Computed values

the (110) AuSnBi surface (#216) (7.2 Å thin film) was studied in vdW-DF-C09, where its electronic density of states near the Fermi level (within about 0.2 eV) equals 0.390 states/eV per atom. A neutral Ti vacancy in Ti2Cr2C3N (R-3m) (32-atom cell) was studied in r²SCAN, where its electronic density of states near the Fermi level (within about 0.4 eV) equals 0.367 states/eV per atom, its spin polarisation of the electronic states near the Fermi level equals 39.44 %, its cell spin magnetic moment equals 12.16 μB and its largest on-site spin moment equals 1.855 μB. Within r²SCAN, Sb substituting for Sn (next to 2 Bi, 6 Sc and 4 Sn) in Sc2Sn3Bi (I41/amd) (1 in 12) is found to have an electronic density of states near the Fermi level (within about 0.4 eV) of 0.428 states/eV per atom. Within HSEsol, Fe(Ta) (site 2 of 2) in 4H(b)-TaSe2 (1 out of 12) is found to have an electronic density of states near the Fermi level (within about 0.4 eV) of 0.356 states/eV per atom. Within SevenNet-l3i5 (machine-learned potential), SrHf14Si9 (#12) (middle pair) is found to have a defect pairing energy (negative when pairing is favourable) of -0.200 eV. the (010) PdCu5Zn6 surface (#65) (17.2 Å thin film) was studied in r²SCAN, where its work function equals 4.5 eV. As(O) in rock-salt CaO (1 out of 16) was studied in LDA (remark: doubtful: it includes the strain energy of another functional's geometry), where its energy of substitution equals 8.8 eV. Ga(Al) (next to 3 Al and 5 Au) in Sr2Au5Al5 (#47) (1 out of 10) was studied in GGA-PBEsol, where its energy of substitution equals 0.2 eV. Va(N)^0 (site 1 of 5) in Sc3In3Ga2N8 (#12) (relative to the pure elements, supercell of 48 atoms) was studied in N12 (remark: doubtful: it includes the strain energy of another functional's geometry), where its energy of formation equals 1.7 eV. Within LDA, a (110) film of V5Cr3 (about 8 Å thick, with Fe for the outermost Cr) is found to have an electronic density of states near the Fermi level (within about 0.2 eV) of 1.033 states/eV per atom. the (100) CrRh8 surface (#139) (8.0 Å thin film) was studied in r²SCAN+rVV10, where its work function equals 4.5 eV. Within r²SCAN, the (110) NpCl4 surface (#141) (11.6 Å thin film) (remark: doubtful: the cell isn't fully relaxed) is found to have an ionization potential (IP) of 6.9 eV.